interstitial H solute at the asymmetric 52.2° Σ75 (3 -4 0)/(2 -11 10) boundary in fcc Cu, MLIP stability rank 48/151 (rank 1 most stable), solute coverage 1.04 atoms/nm² by RPBE (remark: not checked against measurements) => segregation energy from its most stable site in bulk Cu (negative if bound) -0.06 eV